Simulation summary

## δ-HfN, (001) surface, 11.3 Å film
r²SCAN results
work function: 2.18 eV
experimental value: HfN (Fm-3m): work function = 3.7 eV

## WMoTe4 (space group Pmmn), sheet, 1 layer
PBE results
electron affinity: 3.06 eV

## PbCdSeTe (space group R3m, no. 160), (11-20) surface, 4.4 Å film
PBE results
surface energy: 0.10 J/m²

## Fe3Ag (space group Pm-3m, no. 221), neutral Fe vacancy defect (VFe), 32-atom cell
PBEsol results
remark: doubtful
net spin moment of the cell: 59.7 μB

## AlIn5WO12 (space group P1)
r²SCAN results
volume: 11.9 Å³ per atom

## Li3SbSe3 (space group R-3)
PBE results
electron effective mass: 0.69 electron masses

## WMoO6 (space group P4mm, no. 99), neutral W vacancy defect (VW), 32-atom cell, from the pure elements
PBEsol results
formation energy: 17.43 eV

## Mg2SiGeO6 (space group Cm, no. 8)
PBE results
mean distance from Ge to its 6 nearest neighbours: 1.940 Å
mean distance from Si to its 6 nearest neighbours: 1.860 Å

## wolframite InTaO4 (space group P2/c, no. 13), neutral In antisite on the Ta site (InTa), 24-atom cell, from the pure elements
PBE results
remark: doubtful: it includes the strain energy of another functional's geometry
formation energy: 9.31 eV

## Sc2TiSiO7 (space group Cm, no. 8), (010) surface, 8.7 Å film
PW91 results
ionization energy: 6.19 eV

## Bi2Sb2SeTe5, neutral Se-on-Te antisite (next to 1 Bi and 2 Sb) in a sheet, 20-atom cell
PBE0@PBE results
computed widest gap near the Fermi level: 1.568 eV
computed gap between filled and empty levels: 1.568 eV

## TiMo2 (space group Fmmm), (010) surface, 6.9 Å film
PBE results
density of states within about 0.2 eV of the Fermi level: 1.400 states/eV per atom

## Be5O4S (space group R3m, no. 160), Se incorporated on the S sublattice (SeS), 1 in 4
PBEsol results
substitution energy: 1.95 eV

## MoWV2O8 (space group P1)
vdW-DF2 results
formation energy: -2.56 eV per atom

## ErP (space group Fm-3m)
PBEsol+U results
largest spin moment on one atom: 2.804 μB
experimental value: ordered moment = 5.7 μB (for Er)

## Ga3Al3P2As4 (space group P3m1, no. 156)
LDA results
remark: doubtful: it includes the strain energy of another functional's geometry
formation energy: -0.43 eV per atom

## PbCdSTe (space group R3m, no. 160), As incorporated on the Te sublattice (AsTe), 7.69% As
r²SCAN results
computed widest gap near the Fermi level: 0.477 eV
computed gap between filled and empty levels: 0.000 eV

## B1 BaS, (110) surface, 13.7 Å film
PBE results
computed band gap: 1.91 eV
experimental value: bulk BaS (Fm-3m): band gap = 4.0 eV

## In5AlAs6 (space group Pmm2, no. 25)
PET-OMat-S (machine-learned potential) results
transverse speed of sound in a polycrystal: 2.321 km/s
elastic Debye temperature: 251.7 K

## inverse perovskite LiSrH3 (space group Pm-3m, no. 221), neutral Li vacancy defect (VLi), 40-atom cell, from the pure elements
LDA results
formation energy: 3.03 eV

## BaSeO4 (space group Pnma, no. 62)
PBE results
computed smallest direct gap: 3.893 eV

## Ni3Sn2Sb2 (space group C2/m, no. 12), (001) surface, 10.2 Å film
r²SCAN results
work function: 4.48 eV

## CsRbNaScF6 (space group F-43m, no. 216), Sr incorporated on the Cs sublattice (SrCs), 1 in 4
PBEsol results
computed widest gap near the Fermi level: 6.919 eV
computed gap between filled and empty levels: 0.000 eV

## In3NPAs (space group Cm, no. 8), (010) surface, 4.0 Å film
MACE-MPA-0+D3(BJ) (machine-learned potential) results
surface energy: 0.66 J/m²

## PtGeO3 (space group Cc, no. 9), Ga incorporated on the Ge sublattice (GaGe), 16.7% Ga
PBE results
computed widest gap near the Fermi level: 0.464 eV
computed gap between filled and empty levels: 0.000 eV

## In2NP, (100)-oriented film, about 8 Å thick (on the ordered crystal's own axes), with As for the outermost P
r²SCAN+D4 results
ionization energy: 5.41 eV

## Co4HfZrSi2Ge2 (space group Amm2, no. 38)
PBEsol results
density: 8.598 g/cm³
mean distance to the nearest neighbour: 2.360 Å
lattice constant a: 5.289 Å
lattice constant b: 5.293 Å
lattice constant c: 9.754 Å
mean distance from Si to its 5 nearest neighbours: 2.245 Å

## FePtNi (space group P3m1, no. 156)
SevenNet-0 (machine-learned potential) results
elastic constant C44: 28.87 GPa
Poisson's ratio (Hill average): 0.408
longitudinal speed of sound in a polycrystal: 4.412 km/s
transverse speed of sound in a polycrystal: 1.737 km/s
elastic Debye temperature: 250.3 K

## Ge3H, isolated sheet
PBE results
computed smallest direct gap: 0.482 eV

## Co2PdNi4 (space group C2/m, no. 12)
EAM (force field) results
volume: 11.7 Å³ per atom

## SnGeSi18 (space group Cm, no. 8)
r²SCAN results
density: 2.772 g/cm³
mean distance to the nearest neighbour: 2.362 Å
lattice constant a: 31.87 Å
lattice constant b: 3.899 Å
lattice constant c: 6.737 Å
β of the conventional cell: 94.08 °

## MgCdZn2O4 (space group Amm2)
r²SCAN results
volume: 13.5 Å³ per atom